Calculated properties

When Ag$_2$Ba$_3$ (space group I4/mmm) is calculated with r2SCAN+rVV10, the density is 5.40 g/cm³, the energy above competing phases is 16 meV/atom, the cohesive energy is 2.78 eV/atom and the states at Fermi level is 0.96 per eV per atom. When Cr$_2$NaK$_3$O$_8$ (space group C2/c) is calculated with r2SCAN, the density is 2.82 g/cm³, the energy above competing phases is -11 meV/atom and the cohesive energy is 4.52 eV/atom. Measurements on Cr2NaK3O8 (hexagonal, P-3m1) find a density of 2.767 g/cm³. We ran vdW-DF3-opt2 on Sc$_3$Te$_4$ (space group R3m) and found that its density is 5.44 g/cm³, its energy above competing phases is 76 meV/atom and its states at Fermi level is 0.36 per eV per atom. When As3Se2 (space group R-3m) is calculated with optB86b-vdW, the density is 5.97 g/cm³, the energy above competing phases is 136 meV/atom and the states at Fermi level is 0.66 per eV per atom. When ScInTe3 (space group Pnma) is calculated with r2SCAN+rVV10, the density is 5.46 g/cm³, the energy above competing phases is 46 meV/atom and the cohesive energy is 3.76 eV/atom. When Sr$_3$SbBO$_3$ (space group P6$_3$/mmc) is calculated with r2SCAN+rVV10, the density is 4.41 g/cm³, the energy above competing phases is -52 meV/atom and the cohesive energy is 5.55 eV/atom. We ran r2SCAN on MgIn2N2 (space group R-3m) and found that its density is 6.43 g/cm³, its energy above competing phases is 12 meV/atom and its cohesive energy is 3.57 eV/atom. When ZnBa$_2$TeO$_6$ (space group C2/m) is calculated with r2SCAN, the density is 6.63 g/cm³, the energy above competing phases is -41 meV/atom and the cohesive energy is 4.69 eV/atom.